Q: What does PBE+D3(BJ) give for NaLiNbSe2 (P3m1, #156)?
A: The formation enthalpy is -0.7 eV atom⁻¹.

Q: What does WC give for TlGaSeTe (P4/mbm, #127) (remark: doubtful: it includes the strain energy of another functional's geometry)?
A: The formation enthalpy is -0.4 eV atom⁻¹.

Task: estimate the PBEsol result for In4As3Sb (Pc).
Answer: formation enthalpy -0.2 eV atom⁻¹

Q: What does PBEsol give for Ce2SnPbO6 (R3, #146)?
A: The formation enthalpy is -2.4 eV atom⁻¹.

Task: estimate the PBE result for VSbO2Se2 (Cmmm, #65) (remark: doubtful: it includes the strain energy of another functional's geometry).
Answer: formation enthalpy -0.9 eV atom⁻¹

Task: estimate the PW91 result for a freestanding sheet of CaMg2Br6 (remark: doubtful: it includes the strain energy of another functional's geometry).
Answer: formation enthalpy -1.8 eV atom⁻¹

Q: What does SevenNet-0+D3(BJ) (machine-learned potential) give for Sc2GeSiO7 (Cm, #8)?
A: The formation enthalpy is -3.0 eV atom⁻¹.

Task: estimate the PBE result for Rb6Cl5Br (Cmmm, #65) (remark: doubtful: it includes the strain energy of another functional's geometry).
Answer: formation enthalpy -1.9 eV atom⁻¹

Q: What does PET-OMat-S (machine-learned potential) give for LaYN2 (P4/mmm, #123)?
A: The formation enthalpy is -1.5 eV atom⁻¹.

Q: What does PBE give for PrVB2 (Pnma, #62)?
A: The formation enthalpy is 0.0 eV atom⁻¹.

Task: estimate the PBEsol result for Bi2NbTe3 (P-3m1, #164).
Answer: formation enthalpy 0.2 eV atom⁻¹

Q: What does PBEsol give for Cr3ZnN (Pm-3m, #221)?
A: The formation enthalpy is -0.2 eV atom⁻¹.

Q: What does PET-OMat-S (machine-learned potential) give for MoReS2Te2 (P-6m2, #187) (remark: doubtful: it includes the strain energy of another functional's geometry)?
A: The formation enthalpy is -0.3 eV atom⁻¹.

Task: estimate the PBE+D3(BJ) result for CuPO2H2 (C2/m, #12).
Answer: formation enthalpy -0.7 eV atom⁻¹

Task: estimate the LDA result for In4PAs3 (Pc, #7) (remark: doubtful: it includes the strain energy of another functional's geometry).
Answer: formation enthalpy -0.2 eV atom⁻¹

Task: estimate the PET-MAD-S 1.6 (machine-learned potential) result for selenium monosulfide (C2, #5) (C2 ordering, 33% unlike pairs) (remark: doubtful: it includes the strain energy of another functional's geometry).
Answer: formation enthalpy 0.0 eV atom⁻¹

Task: estimate the PBEsol result for Na2PtI6 (Fm-3m, #225).
Answer: formation enthalpy -0.8 eV atom⁻¹

Q: What does PBE give for VPtPd12Al12 (R-3)?
A: The formation enthalpy is -0.8 eV atom⁻¹.

Task: estimate the PBEsol result for In3Cu5O4 (C2/m, #12).
Answer: formation enthalpy -0.4 eV atom⁻¹

Q: What does LDA give for YSc2Al2N5 (R3m, #160) (remark: doubtful: it includes the strain energy of another functional's geometry)?
A: The formation enthalpy is -1.9 eV atom⁻¹.

Task: estimate the vdW-DF-cx result for ScAlN2 (R-3m).
Answer: formation enthalpy -2.0 eV atom⁻¹

Q: What does PBEsol give for spinel cadmium aluminum selenide?
A: The formation enthalpy is -0.8 eV atom⁻¹.

Q: What does PBE+U give for Sr5V3Ni2O15 (P-3m1, #164)?
A: The formation enthalpy is -2.6 eV atom⁻¹.

Task: estimate the LDA result for barium iron tantalate (P4/mmm, #123).
Answer: formation enthalpy -3.2 eV atom⁻¹

Q: What does optB88-vdW give for W3MoSe2Te6 (Pm, #6) (remark: doubtful: it includes the strain energy of another functional's geometry)?
A: The formation enthalpy is -0.1 eV atom⁻¹.

Q: What does MACE-MPA-0 (machine-learned potential) give for WReS2Se2 (P3m1, #156) (remark: doubtful: it includes the strain energy of another functional's geometry)?
A: The formation enthalpy is -0.4 eV atom⁻¹.

Q: What does PET-MAD-S 1.6 (machine-learned potential) give for BaCaPd2Si2 (Pmm2)?
A: The formation enthalpy is -0.7 eV atom⁻¹.

Q: What does PBE give for WTiO4 (Cmmm, #65)?
A: The formation enthalpy is -2.4 eV atom⁻¹.

Q: What does PBE give for BaCaIrO4 (I4mm, #107) (remark: doubtful: it includes the strain energy of another functional's geometry)?
A: The formation enthalpy is -1.9 eV atom⁻¹.

Q: What does MACE-MPA-0 (machine-learned potential) give for TlAgI2 (P4/mmm)?
A: The formation enthalpy is -0.4 eV atom⁻¹.

Task: estimate the r2SCAN result for TaCoNiSi2 (I-4m2, #119) (remark: doubtful: it includes the strain energy of another functional's geometry).
Answer: formation enthalpy -0.4 eV atom⁻¹

Task: estimate the SevenNet-0 (machine-learned potential) result for NiCuAl2 (P4/mmm, #123) (remark: doubtful: it relaxed to a cell whose proportions differ from the given one's by over 8%).
Answer: formation enthalpy -0.5 eV atom⁻¹